Calculated properties

According to r2SCAN, an O atom (bonded to 3 In and 1 Ga; 3.21 Å from the defect) at an O vacancy holding one H (charge -1; as H on metal; the missing O was bonded to 4 In; nearest metals In at 2.0 Å, In at 2.1 Å, In at 2.3 Å, In at 2.4 Å and In at 3.8 Å) in amorphous InGaO_x (In/Ga = 1/1) (remark: not checked against measurements; a learned potential made the glass; it may ionize in a larger cell; metals trap two of the electrons, and in HSE06 such forms are almost never as stable as charge +1; without the cell's charged background, about 0.2 eV higher per unit of positive charge; with the core hole its sign may differ) has an initial-state oxygen 1s core-electron binding energy minus its mean value in the film without defects of -0.13 eV and an initial-state O 1s core-level binding energy shift relative to the same atom in the defect-free structure of 0.03 eV.